Computed values

Task: estimate the optB88-vdW//rev-vdW-DF2 result for the reaction Pt(CH2)(CH3)(CO)2* → Pt(CH3)(CO)2* + CH2* on Si-terminated PtSi(011) (axes b < a < c) (remark: the same calculation in rev-vdW-DF2 missed its lab check).
Answer: activation barrier from the adsorbed reactant 0.61 eV

Q: What does RPBE//rev-vdW-DF2 give for the reaction Co(EtCp)2* → Co(EtCp)* + (EtCp)* on Al/Co-terminated CoAl(110) (remark: DFT didn't follow the whole path; the reactant is unbound in this method, so this means little)?
A: The activation barrier from the adsorbed reactant is 1.05 eV.

Task: estimate the r²SCAN+rVV10//rev-vdW-DF2 result for CHCCHC* → CCHCC* + H* on Ir(211) (remark: the same calculation in rev-vdW-DF2 missed its lab check).
Answer: activation barrier from the adsorbed reactant 1.06 eV

Q: What does optB88-vdW//rev-vdW-DF2 give for surface decomposition of C2H5* to CH3CH* + H* on the Si termination of NbSi2(10-12) (remark: the same calculation in rev-vdW-DF2 missed its lab check)?
A: The activation barrier from the adsorbed reactant is 0.87 eV.

Q: What does optB88-vdW//rev-vdW-DF2 give for Al(CH3)F(a) → Al(CH3)(a) + F(a) on NiAl(110)-Al/Ni (remark: the same calculation in rev-vdW-DF2 missed its lab check; the top lies below the separated reactants or products)?
A: The activation barrier from the adsorbed reactant is 0.69 eV.

Task: estimate the r²SCAN+rVV10//rev-vdW-DF2 result for the reaction SiCl3N(CH3)2* → N(CH3)2* + SiCl3* on Si-terminated IrSi(011) (axes b < a < c) (remark: the same calculation in rev-vdW-DF2 missed its lab check; only an estimate, as no saddle converged; further bonds break past the saddle).
Answer: activation barrier from the adsorbed reactant 0.42 eV and energy of the transition state relative to the gas-phase reactant -0.88 eV

Q: What does rev-vdW-DF2 give for surface decomposition of Al(CH3)Cl* to Al(CH3)* + Cl* on the Al termination of Al3Ta(110) (remark: this method missed its lab check; the top lies below the separated reactants or products)?
A: The activation barrier from the adsorbed reactant is 0.35 eV.

Task: estimate the rev-vdW-DF2 result for the reaction (Cp)* → cyclo[CCHCHCHCH]* + H* on Rh(111) precovered with 3.0 I per nm² (simulation cell of 1.01 nm² in the surface plane) (remark: this method missed its lab check on clean surfaces' barriers).
Answer: activation barrier from the adsorbed reactant 1.19 eV, reverse activation barrier from the separately adsorbed products 0.49 eV and energy of the transition state less that on the clean surface, both relative to the gas 0.22 eV

Q: What does rev-vdW-DF2 give for the reaction Ru(CH3C(CH)C(CH2)CH3)(CO)3* → Ru(CO)3* + CH3C(CH)C(CH2)CH3* on Ru(10-15) (remark: this method missed its lab check)?
A: The activation barrier from the adsorbed reactant is 0.45 eV.

Task: estimate the optB88-vdW//rev-vdW-DF2 result for the reaction CH3Cl* → CH3* + Cl* on Ni/Si-terminated NiSi(010) (axes b < a < c) (remark: the same calculation in rev-vdW-DF2 missed its lab check).
Answer: activation barrier from the adsorbed reactant 0.67 eV and energy of the transition state relative to the gas-phase reactant 0.26 eV

Q: What does RPBE//rev-vdW-DF2 give for CCCC* dissociation to 2 C2* on the Si termination of CoSi2(111) (remark: the surface itself rearranges)?
A: The activation barrier from the adsorbed reactant is 0.60 eV.

Q: What does optB88-vdW//rev-vdW-DF2 give for CH3N(CH2)CH3* → CH3N(CH)CH3* + H* on W(110) (remark: the same calculation in rev-vdW-DF2 missed its lab check)?
A: The activation barrier from the adsorbed reactant is 0.59 eV.

Q: What does rev-vdW-DF2 give for bond cleavage in Mo(NH)(PF3)2* yielding MoN(PF3)2* and H* on the Mo/N-terminated (001) facet of β-phase Mo2N (remark: this method missed its lab check)?
A: The activation barrier from the adsorbed reactant is 1.17 eV.

Task: estimate the r²SCAN+rVV10//rev-vdW-DF2 result for the elementary step Ti(N(CH3)2)Cl2* → TiCl2* + N(CH3)2* over γ-TiAl(110) with Al termination (remark: the same calculation in rev-vdW-DF2 missed its lab check; the energy of spin polarization is rev-vdW-DF2's; the slab's lower magnetic state isn't used).
Answer: activation barrier from the adsorbed reactant 1.08 eV

Q: What does RPBE//rev-vdW-DF2 give for the elementary step Mo(OH)* + * → Mo* + OH* on Mo(111)?
A: The activation barrier from the adsorbed reactant is 0.62 eV.

Q: What does r²SCAN+rVV10//rev-vdW-DF2 give for the bond scission of adsorbed SiI2OH that gives SiI2* and OH* on the Si-terminated (110) surface of Mo3Si (remark: the same calculation in rev-vdW-DF2 missed its lab check)?
A: The activation barrier from the adsorbed reactant is 1.05 eV.